Computed values

Ge$_{9}$Si$_{2}$C in P3m1, no. 156, neutral Ge vacancy defect (Vac$_{Ge}$) (site 7 of 9), 48-atom cell | GFN1-xTB (tight binding) | density of states within about 0.4 eV of the Fermi level: 0.280 states/eV per atom
TiS$_{3}$, neutral Ti antisite on the S site (Ti$_{S}$) (4-fold site) in a sheet, 32-atom cell, Ti-rich | SevenNet-0 (machine-learned potential) | formation energy: -0.52 eV